Computed values

compound & space group & method & remark & K/G & longitudinal wave velocity [km/s] & transverse sound velocity [km/s] & average sound speed v$_{avg}$ [km/s] & T$_{Debye}$ [K] & minimum lattice thermal conductivity [W/(m K)] \\
\hline
SrPt2O4 & P-1 & r²SCAN & metallic, and in good metals electrons carry most of the heat & 2.24 & 4.58 & 2.42 & 2.70 & 340 & 0.93 \\